Compound  Symmetry  Functional  Result
Ag2Pt7Sr3  R-3m  DFT-r2SCAN  unscreened plasma energy of the conduction electrons 3.35 eV; smallest principal value of unscreened ħω_p 2.56 eV; −ε1/ε2 at 633 nm 0.33; solar absorptance αs (opaque) 41 %; visible light transmittance of a 10 nm film 24 %; energy width ΔE of the hyperbolic window 0.00 eV
MoWMg2O6  P1  r²SCAN+U  mean net atomic charge of Mg from Bader analysis 1.76 e; mean net atomic charge of W from Bader analysis 2.87 e; mean net atomic charge of Mo from Bader analysis 1.98 e; mean net atomic charge of O from Bader analysis -1.39 e
BeZnTe2  Pmc2_1  DFT-HSE06  calculated Eg 2.44 eV
Al2PtBa2  R-3m  DFT-r2SCAN  bulk modulus (K) 23.7 GPa